Compound; Case; Theory; Remark; Surface free energy [J/m2]
(100) surface of rutile (P42/mnm) GeO2; bare, lowest termination found; r²SCAN+rVV10; not checked against measurements; 1.48